Computed values

compound; system; functional; remark; log10 of the net rate per site in s⁻¹, ignoring competing reactions (150 °C); log10 of the net rate per site in s⁻¹, ignoring competing reactions (250 °C); log10 of the net rate per site in s⁻¹, ignoring competing reactions (350 °C)
amorphous HfO2 with 6.7 OH per nm²; "reaction O-H* + HfCp(OMe)3 → O-Hf(C5H5)(OMe)2* + MeOH (HfCp(OMe)3 = (cyclopentadienyl)trimethoxohafnium) at a full inhibitor layer of butanethiol (bound by BuSH + OH* → C4H9S* + H2O; 3.3 per nm²), less one molecule per cell,, 1.19 nm² cell, gas at 10 Pa"; transition-state theory on r2SCAN+rVV10; "not checked against measurements; one patch of a glass that a learned potential made; with estimated vibrations"; 3.6; 3.0; 1.9